Nb on Hf's site next to Sn on Hf's site in monoclinic HfO2 (P21/c) (charge -2, spin 1/2, about C1 symmetry, nucleus: Hf with 7 O at 2.06 to 2.26 Å, 3.42 Å from the atom with the most spin) was studied in HSE (remark: hardly checked against measurements for such a metal; the isotropic part lacks core polarization), where its isotropic component of the ¹⁷⁷Hf hyperfine tensor equals 6.94 MHz and its ¹⁷⁷Hf dipolar HFC A_dip (A∥ = A_iso + 2A_dip) equals 0.16 MHz.
A carbon–hafnium defect pair (C(Si)–Hf(Si)) in alpha-quartz silica (charge +1, spin 1/2, about C1 symmetry, nucleus: Hf with 4 O at 1.89 to 2.04 Å, part of the defect, 2.94 Å from the atom with the most spin) was studied in HSE (remark: the isotropic part lacks core polarization), where its isotropic component of the ¹⁷⁷Hf hyperfine tensor equals -1.01 MHz and its ¹⁷⁷Hf dipolar HFC A_dip (A∥ = A_iso + 2A_dip) equals -0.09 MHz.
Hafnium replacing gallium in 3C-gallium phosphide (charge 0, spin 1/2, about D2 symmetry, nucleus: Hf with 4 P at 2.49 Å, part of the defect and with the most spin) was studied in HSE (remark: hardly checked against measurements for such a metal; the orbital term is left out, and may be large; the isotropic part lacks core polarization), where its isotropic component of the ¹⁷⁷Hf hyperfine tensor equals -11.0 MHz and its ¹⁷⁷Hf dipolar HFC A_dip (A∥ = A_iso + 2A_dip) equals 8.99 MHz.
A lanthanum–lanthanum defect pair (La(Hf)–La(Zr)) in HfZrO4 (HZO) (Pc, monoclinic) (polar orthorhombic phase, Hf and Zr in alternate (001) planes, charge -1, spin 1/2, about C1 symmetry, nucleus: Hf with 7 O at 1.99 to 2.23 Å, 2.21 Å from the atom with the most spin) was studied in DD-PBE0 on HSE06 geometries (remark: this charge is never the stable one; the defect's images may have set the spin's place; the isotropic part lacks core polarization), where its isotropic component of the ¹⁷⁷Hf hyperfine tensor equals -22.7 MHz and its ¹⁷⁷Hf dipolar HFC A_dip (A∥ = A_iso + 2A_dip) equals -0.74 MHz.
Bismuth replacing hafnium in zircon-type hafnium silicate (charge 0, spin 1/2, about D2d symmetry, nucleus: Hf with 8 O at 2.09 to 2.26 Å, 6.6 Å from the atom with the most spin, mean of 4 alike) was studied in r2SCAN on HSE06 geometries (remark: the isotropic part lacks core polarization), where its isotropic component of the ¹⁷⁷Hf hyperfine tensor equals 4.31 MHz and its ¹⁷⁷Hf dipolar HFC A_dip (A∥ = A_iso + 2A_dip) equals 0.38 MHz.
Within HSE, a gallium–hafnium defect pair (Ga(Zr)–Hf(Zr)) in monoclinic zirconia (P21/c, monoclinic) (charge 0, spin 1/2, about C1 symmetry, nucleus: Hf with 7 O at 2.04 to 2.27 Å, part of the defect, 5.76 Å from the atom with the most spin) (remark: a lower, rearranged state exists; the isotropic part lacks core polarization) is found to have an isotropic component of the ¹⁷⁷Hf hyperfine tensor of -0.03 MHz and a ¹⁷⁷Hf dipolar HFC A_dip (A∥ = A_iso + 2A_dip) of 0.01 MHz.
A fluorine–hafnium defect pair (F(O)–Hf(Al)) in alpha-alumina (R-3c, rhombohedral) (charge -1, spin 1/2, about C1 symmetry, nucleus: Hf with 5 O at 2.05 to 2.37 Å and 1 F at 2.11 Å, part of the defect and with the most spin) was studied in r2SCAN on HSE06 geometries (remark: hardly checked against measurements for such a metal; the orbital term is left out, and may be large; the isotropic part lacks core polarization), where its isotropic component of the ¹⁷⁷Hf hyperfine tensor equals 45.8 MHz and its ¹⁷⁷Hf dipolar HFC A_dip (A∥ = A_iso + 2A_dip) equals -15.7 MHz.